Simulation summary

When Pd2NaH2 in I4/mmm is calculated with r2SCAN meta-GGA, the energy of formation is -0.17 eV per atom.
We ran r2SCAN meta-GGA on TaCuAg2Se4 in P-42m and found that its volume is 27.4 Å³ per atom.
We ran r²SCAN+rVV10 on MgTi2B2O2 in R-3m and found that its width of the hyperbolic range of photon energy is 0.67 eV, its chroma C* is 9, its lightness L* is 66, its redness a* is 0.00, its yellowness b* is -9 and its least plasma energy over polarisations is 0.58 eV.
When cubic SnP is calculated with r2SCAN meta-GGA, the lowest optical vibration at Γ is 119 cm⁻¹ and the highest vibration at Γ, without the longitudinal shift is 119 cm⁻¹.
We ran the Bethe-Salpeter equation (on r²SCAN's bands) on tetrarooseveltite (BiAsO4) and found that its binding energy of the lowest singlet exciton by the Bethe-Salpeter equation is 0.284 eV, its height of the first bright exciton above the lowest singlet is 45 meV, its total oscillator strength of the first bright exciton is 1.75 per nm³ and its best-polarised oscillator strength of the first bright exciton is 5.2 per nm³.
When perovskite MnNdO3 is calculated with r2SCAN meta-GGA (remark: 4f moments left out), the largest atomic moment is 3.39 μB, the magnetisation is 0.79 T, the size of the spin polarisation at Fermi level is 100 % and the lead of parallel spins over the best other order is 12 meV per magnetic atom. Experiment gives it an ordered moment of 4.1 μB (orthorhombic perovskite, for Mn, 2 K, A-type antiferromagnetic Mn order, neutron powder diffraction).
We ran HSE06 hybrid DFT on SrLuTcH6 in P3m1 and found that its calculated least direct gap is 2.09 eV.
When PbGa5Ba5 in P-6m2 is calculated with DFT (PBEsol), the coherence length without defects is 688 nm, the product of λ and the phonons' mean square energy is 48 meV², the London penetration depth without defects is 97 nm and the logarithmic mean energy of the phonons that couple is 7.5 meV.
When ZnAl2S4 in I-42m is calculated with PBEsol, Reuss's bound at 300 K, the Reuss bulk modulus at 300 K by PBEsol is 48 GPa.
When 1T-PdSe2 (wavelength: 633, thickness: 10) is calculated with r2SCAN meta-GGA, the least plasma energy over polarisations is 4.69 eV, the reflectance at 633 nm is 70 %, the plasmonic quality −ε1/ε2 at 633 nm is 0.42, the lightness L* is 89, the redness a* is -1 and the yellowness b* is 0.00.
When Be in P-3m1 is calculated with r2SCAN meta-GGA, the net moment is 0.00 μB per atom.
We ran r²SCAN, for one domain at 0 K on Na2SbAsF12 in P312 and found that its size of the longitudinal piezoelectric coefficient d along c is 0.0 pC/N.
We ran r2SCAN meta-GGA on GeBr2 in Pnma and found that its electronic permittivity is 4.47, its lowest optical vibration at Γ is 14 cm⁻¹ and its highest vibration at Γ, with the longitudinal shift is 241 cm⁻¹.
We ran DFT (PBE) on KCuP in P-6m2 and found that its net moment is 0.00 μB per atom.
We ran r²SCAN+rVV10 on SnKBr3 in R-3 and found that its density is 3.48 g/cm³, its energy above competing phases is 43 meV/atom and its cohesive energy is 3.03 eV/atom.
When WO3 in P2_1/c is calculated with HSE06 hybrid DFT, the calculated band gap is 3.11 eV. As measured, WO3 (phase not stated) has a band gap of 2.8 eV (indirect, approximate).
When Ta2BSe2 in P-3m1 is calculated with phonons alone in PBEsol, at 300 K, the mean free path of electrons at 300 K is 3.5 nm.
When Ag2PdMg in P4/mmm is calculated with DFT (PBEsol), the resistivity at 300 K is 3.8 μΩ cm.
When YCl3 in C2/m is calculated with r²SCAN+rVV10, the density is 2.71 g/cm³, the energy above competing phases is 20 meV/atom and the cohesive energy is 4.75 eV/atom. When it is measured, the density is 2.67 g/cm³ and the cohesive energy is 4.64 eV per atom (heats of formation).
When NaCu2NbS4 in Ama2 is calculated with r2SCAN meta-GGA, the electronic permittivity by r2SCAN is 5.18.
We ran r²SCAN+rVV10 on HfGeS in P4/nmm and found that its density is 9.11 g/cm³, its energy above competing phases is -63 meV/atom, its cohesive energy is 5.84 eV/atom and its states at Fermi level is 0.13 per eV per atom. In experiments on it, the density is 9.09 g/cm³ (tetragonal, X-ray density).
When Tl7Se8 in Fm-3m is calculated with r2SCAN meta-GGA, the logarithmic mean energy of the phonons that couple in r2SCAN is 7.1 meV, the London penetration depth without defects in r2SCAN is 59 nm, the coherence length without defects in r2SCAN is 117 nm, the spread of the superconducting gap over the Fermi surface in r2SCAN is 28 % and the product of λ and the phonons' mean square energy in r2SCAN is 84 meV².
When CrTlF4 in P4/mmm is calculated with HSE06 hybrid DFT, the calculated least direct gap is 4.91 eV.
When Hf4CNCl4 in P2/m is calculated with r²SCAN+rVV10, from the optical spectrum, the plasma energy of the free electrons is 3.94 eV.